Simulation summary

r2SCAN+rVV10 run on tetragonal ZrO2 (101)/rhombohedral Bi2Te2S (0001) finished: work per unit area to separate the interface into two free surfaces = 0.35 J m-2, shortest interatomic distance across the interface = 3.02 Å, interface dipole potential = 0.22 eV
r2SCAN+rVV10 run on P4/mmm TiAl(110) on P42/mnm MgSb2O6(100) (remark: this method failed a lab check: work of separation) finished: work per unit area to separate the interface into two free surfaces = 3.69 J m-2
r2SCAN+rVV10 run on cubic VN (100)/cubic CuBr (100) (remark: this method failed a lab check: work of separation) finished: work per unit area to separate the interface into two free surfaces = 0.68 J m-2
r2SCAN+rVV10 run on Cu (001) on rock salt-structured VN (001) finished: reversible work per unit area to separate the interface into two free surfaces = 1.82 J m-2, work of adhesion (lesser of the work of separation and twice the metal surface energy) = 1.82 J m-2, Young–Dupré contact angle = 96 °, interfacial separation = 2.11 Å
r2SCAN+rVV10 run on Fm-3m Rh(100) on P42/mnm GeO2(110) (remark: this method failed a lab check: work of separation) finished: work per unit area to separate the interface into two free surfaces = 1.70 J m-2
r2SCAN+rVV10 run on Sb (0001) on Ga2O3 (010) (β-gallia type) (remark: this method failed a lab check: a work of adhesion's change between two substrates) finished: reversible work per unit area to separate the interface into two free surfaces = 0.59 J m-2, work of adhesion (lesser of the work of separation and twice the metal surface energy) = 0.59 J m-2
r2SCAN+rVV10 run on Rh (001) on rock salt-structured LiF (001) (remark: this method failed a lab check: a work of adhesion's change between two substrates) finished: reversible work per unit area to separate the interface into two free surfaces = 0.46 J m-2, work of adhesion (lesser of the work of separation and twice the metal surface energy) = 0.46 J m-2, Young–Dupré contact angle = 148 °
r2SCAN+rVV10 run on hexagonal TaSi2 (0001)/orthorhombic BaAg2 (011) finished: work per unit area to separate the interface into two free surfaces = 1.51 J m-2, shortest interatomic distance across the interface = 2.51 Å, Φ(TaSi2) − Φ(BaAg2) = 2.01 eV
r2SCAN+rVV10 run on fluorite-type NiSi2 (111)/tetragonal Ca4As2O (001) (remark: this method failed a lab check: work of separation) finished: work per unit area to separate the interface into two free surfaces = 1.01 J m-2
r2SCAN+rVV10 run on Cmcm CaAg(001) on I4/mmm In(101) finished: work per unit area to separate the interface into two free surfaces = 1.58 J m-2, shortest interatomic distance across the interface = 2.79 Å, Φ(CaAg) − Φ(In) = -0.79 eV
r2SCAN+rVV10 run on Fd-3m LuIr2(111) on Pnma GeSe(100) (remark: this method failed a lab check: work of separation) finished: work per unit area to separate the interface into two free surfaces = 2.21 J m-2
r2SCAN+rVV10 run on Ta (110) on fluorite-structured ThO2 (110) (remark: this method failed a lab check: a work of adhesion's change between two substrates) finished: reversible work per unit area to separate the interface into two free surfaces = 1.68 J m-2, work of adhesion (lesser of the work of separation and twice the metal surface energy) = 1.68 J m-2, Young–Dupré contact angle = 114 °